Simulation summary

With rev-vdW-DF2, we obtain for Cu(P(CH3)3)(acac) adsorbed on Al-terminated θ-CuAl2(001) precovered with 15.9 Al per nm² (1.83 nm² cell, acac: acetylacetonate) (remark: an adsorbed state may be short-lived) an adsorption-induced work function change of -0.78 eV and an upper end of the adsorbate's harmonic vibrational spectrum of 3048 cm^-1.
Calculations on atomic H adsorbed on Al-terminated γ-TiAl(110) precovered with 13.9 N per nm² (surface cell area 1.37 nm²) with rev-vdW-DF2 (remark: the surface itself rearranges; the layer has a lower arrangement that the search missed; may include a further rebuilding of the surface) yield an adsorption-induced work function change of -0.16 eV and an upper end of the adsorbate's harmonic vibrational spectrum of 1318 cm^-1.